- CsLuScCAs (space group P4mm), 1 + 1 superlattice: GGA-PBEsol formation energy -0.39 eV per atom
- Li2AgBi (space group F-43m, cubic): r²SCAN formation energy -0.41 eV per atom